First-principles data

formula & system & functional & remark & nuclear quadrupole coupling constant C_Q of ¹⁷O [MHz] \\
\hline
InGaZnO$_4$ in the amorphous state & O atom (bonded to 1 In, 1 Ga and 1 Zn; 3.66 Å from the defect) (the lower in coupling of 2 such) at interstitial H (charge +1; as a hydroxyl; nearest metals Ga at 2.5 Å, Zn at 2.5 Å, Zn at 2.7 Å, Ga at 2.7 Å and Ga at 2.8 Å) & LAK on r²SCAN geometries & such values missed their lab check; a learned potential made the glass; includes a lasting rearrangement of the glass & 4.70 \\